First-principles data

Within PBE+U, Ti2HfPb3O9 (Cmmm) (remark: doubtful) is found to have a conduction-band effective mass of 0.81 m0.
Within r2SCAN meta-GGA, t-HfO2 (under 4 GPa) is found to have a theoretical band gap of 5.24 eV. When HfO2 (phase not stated) at ambient pressure is measured, the band gap is 6.0 eV.